Computed values

| Formula | Symmetry | Case | Functional | Remark | Result |
|---|---|---|---|---|---|
| lautite (CuAsS) | Pnma | Zn substituting for Cu, 12.5% Zn | GGA-PBEsol | - | N(E) within ~0.4 eV of EF 0.129 states/eV per atom |
| Si2CGe | R3m | neutral interstitial Ge, supercell of 28 atoms | GGA-PBE | - | N(E) within ~0.4 eV of EF 0.193 states/eV per atom |
| NbWTe4 | P-6m2 | neutral vacancy on the Te sublattice (next to 3 W), supercell of 24 atoms | rev-vdW-DF2 | doubtful | N(E) within ~0.4 eV of EF 0.564 states/eV per atom |
| La2RuFeSi2 | P-4m2 | neutral La vacancy, 24-atom cell | GGA-PBE | - | N(E) within ~0.4 eV of EF 0.802 states/eV per atom |
| TaNb2W4Al | P4/mmm | neutral W-on-Al antisite, 32-atom cell | r²SCAN | - | N(E) within ~0.4 eV of EF 0.755 states/eV per atom |
| TiTaC2 | R-3m | V substituting for Ta, 1 in 8 | GGA-PBE | - | N(E) within ~0.4 eV of EF 0.310 states/eV per atom |
| Zr6CN5 | P2/m | - | r²SCAN | - | N(E) within ~0.4 eV of EF 0.290 states/eV per atom |
| Si4Ge3C | P-43m | - | GFN1-xTB (tight binding) | - | N(E) within ~0.4 eV of EF 0.168 states/eV per atom; frequency of the highest optical mode at Γ in the computed cell 427.7 cm-1; E_mix (ref. SiC and SiGe, both F-43m) 138.3 meV per atom |